DFT results

formula & symmetry & case & theory & elastic strain energy [meV atom⁻¹] & average in-plane stress (tensile positive) [GPa] \\
\hline
monoclinic In3Ga3N4Sb2 & Cm, #8 & (100) biaxial strain, ε = -3% & MACE-MPA-0 (machine-learned potential) & 9.126 & -2.562 \\